Simulation summary

With HSE, we obtain for Sr on the Si site (Sr<sub>Si</sub>) in α-Si<sub>3</sub>N<sub>4</sub> in P31c, trigonal (on the 6c site with 4 N neighbours at a mean 1.74 Å) (remark: this charge state isn't settled) a nearest-neighbour Sr–N distance, charge state -2 of 2.35 angstrom and a distance of the Sr atom from the lattice site, charge -2 of 2.23 angstrom.